First-principles data

r²SCAN+rVV10 run on CuNiO2 (space group C2/m, no. 12), +0.5% biaxial strain in the (001) plane (remark: doubtful) finished: net moment = 0.25 μB per atom
DFT (r2SCAN) run on CsRb2GaF6 (space group P-1, no. 2) (remark: doubtful) finished: hole mass (harmonic mean over directions) = 4.599 m_e
HSE06+D3(BJ) run on Sb2S2Te (space group R-3m) finished: calculated smallest direct gap = 1.187 eV
hybrid DFT (HSE06) run on MgHg2S3 (space group Cc, no. 9) finished: calculated band gap = 1.60 eV